Computed values

With BEEF-vdW, we obtain for the monoclinic SrAsH(110) surface (#11) (15.8 Å film) an EA of 3.0 eV.
Calculations on the monoclinic In3P2As(010) surface (#9) (12.6 Å film) with r²SCAN yield an EA of 4.0 eV.
Calculations on a (100) film of Rb2NaMnF6 (about 12 Å thick) with AM05 yield an EA of 4.0 eV.
With rVV10, we obtain for a sheet of BiSb5Se6Te3 (Cm) (2 layers) an EA of 5.1 eV.
With HSE, we obtain for the (110) surface of MoGeO4 (I41md) (6.8 Å film) (remark: doubtful: this k-mesh is coarse for a metal) an EA of 4.6 eV.
Calculations on the rhombohedral iridium trifluoride(11-20) surface (#167) (9.9 Å film) with HSE yield an EA of 5.7 eV.
With HSE, we obtain for the monoclinic Ge3SSeTe(010) surface (#8) (4.0 Å film) an EA of 3.7 eV.
Calculations on the trigonal NaLi2LaP2(10-10) surface (#164) (11.1 Å film) with HISS yield an EA of 3.0 eV.
Calculations on a sheet of Ga2SeS (P-3m1) (2 layers) with rev-vdW-DF2 yield an EA of 4.4 eV.
With r²SCAN, we obtain for the rhombohedral ScIn3GaN5(11-20) surface (#160) (6.9 Å film) an EA of 3.9 eV.
With HSE, we obtain for the tetragonal YScInN3(100) surface (#129) (9.9 Å film) an EA of 2.8 eV.
Calculations on the trigonal Pb3SSe2(11-20) surface (#164) (4.3 Å film) with GGA-PBEsol yield an EA of 3.2 eV.